Simulation summary

compound; space group; method; result; experiment
Ca2Pd3Sb4; I4/mmm; r2SCAN; "ρ 6.96 g/cc; formation energy with respect to competing phases 20 meV atom⁻¹; E_coh 3.73 eV atom⁻¹; density of states at the Fermi level 0.41 per eV per atom"; -
triclinic CaMn16Cr7O32; P1, no. 1; HSE06; "ρ 4.85 g/cc; formation energy with respect to competing phases 30 meV atom⁻¹"; -
cubic CaNb2O6; Pm-3, no. 200; r2SCAN+rVV10; "ρ 4.57 g/cc; formation energy with respect to competing phases 112 meV atom⁻¹; E_coh 6.71 eV atom⁻¹"; CaNb2O6 (orthorhombic, Pbcn): density = 4.7 g/cm³ (single crystal, directly measured, not X-ray, direct density measurement)
orthorhombic Y3Ni6Si5; Immm, no. 71; r2SCAN; "ρ 6.20 g/cc; formation energy with respect to competing phases 95 meV atom⁻¹; E_coh 5.28 eV atom⁻¹; density of states at the Fermi level 0.61 per eV per atom"; -